First-principles data

We ran HSE06 on Mg2Sc2Ni intermetallic [I4/mmm] (biaxially strained by +1% in the (001) plane) and found that its theoretical bandgap is 0.00 eV. When TiRh2In intermetallic [Fm-3m] (in the MgRh2In lattice) is calculated with r2SCAN, the theoretical bandgap is 0.00 eV. When the silver titanium fluoride Ag3TiF7 [R3m] (-1% uniaxial strain parallel to [11-20]) is calculated with r2SCAN+rVV10, the theoretical bandgap is 1.89 eV. We ran LDA on the zirconium tantalum carbide ZrTa2C [Cmmm] (biaxially strained by +1% in the (001) plane) and found that its theoretical bandgap is 0.00 eV.